- monoclinic hafnium dioxide, strontium substitutional on hafnium next to the copper interstitial, charge -1, atom: O with 2 Hf at 2.00 to 2.11 Å, 1 Cu at 2.05 Å and 1 Sr at 2.35 Å, 2.1 Å from the defect: r²SCAN QTAIM atomic charge of O in the ground state -1.28 e, change in O Bader charge relative to the perfect crystal 0.02 e